{"compound": "GaPOS3", "space_group": "P1", "system": "-1.2% strain applied along the [001] axis", "method": "r2SCAN meta-GGA", "volume [Å³ per atom]": 20.9}
{"compound": "PdNiSn4", "space_group": "P4/mmm", "method": "DFT (PBEsol)", "density of states within about 0.2 eV of the Fermi level [states/eV per atom]": 0.442, "shear modulus (Hill average) [GPa]": 28.04, "Young's modulus (Hill average) [GPa]": 75.62, "elastic constant C11 [GPa]": 118.7, "elastic constant C12 [GPa]": 70.08, "elastic constant C13 [GPa]": 60.36}
{"compound": "CsTaO3", "space_group": "Pm-3m", "method": "HSE06 hybrid DFT", "calculated band gap [eV]": 3.07}
{"compound": "InCuSn", "space_group": "F-43m", "method": "PET-OMat-S (machine-learned potential)", "volume [Å³ per atom]": 22.0}
{"compound": "ZrTiZn10", "space_group": "C2/m", "method": "r2SCAN meta-GGA", "density of states within about 0.4 eV of the Fermi level [states/eV per atom]": 0.396, "highest zone-centre vibration of the computed cell [cm⁻¹]": 253.8, "energy of mixing from TiZn5 and ZrZn5 in the Cmmm structure [meV/atom]": 6.715}
{"compound": "Ga3Bi3Te4Se2", "space_group": "P-1", "method": "DFT (PBEsol)", "volume [Å³ per atom]": 28.1}
{"compound": "NaLaGeO4", "space_group": "P4/nmm", "method": "HSE06+BSE", "refractive index at 589 nm with excitons": 1.999}
{"compound": "ZrVGe", "space_group": "I4/mmm", "method": "r2SCAN meta-GGA", "energy of formation [eV per atom]": -0.75}
{"compound": "Mg3CdTe4", "space_group": "P-43m", "system": "-1% uniaxial strain along [111]", "method": "r2SCAN meta-GGA", "lattice constant a [Å]": 6.475, "density [g/cm³]": 4.256, "mean distance to the nearest neighbour [Å]": 2.793, "shortest distance from Mg to its first shell of neighbours [Å]": 2.786, "longest distance from Mg to its first shell of neighbours [Å]": 2.794, "mean transverse strain [%]": 0.286}
{"compound": "InAl4P5", "space_group": "Imm2", "system": "[100]–[001] shear strain: +2.25%", "method": "DFT (PBEsol)", "lowest optical phonon at the zone centre (negative if imaginary) [cm⁻¹]": 71.74, "mean electronic relative permittivity": 8.786, "long-wavelength refractive index (mean over directions)": 2.964}
{"compound": "Sr2ZnGa3", "space_group": "Cm", "method": "HSE06 hybrid DFT", "density of states within about 0.2 eV of the Fermi level [states/eV per atom]": 0.282}
{"compound": "Ge5C", "space_group": "P3m1", "method": "DFT (PBEsol)", "density of states within about 0.2 eV of the Fermi level [states/eV per atom]": 0.099}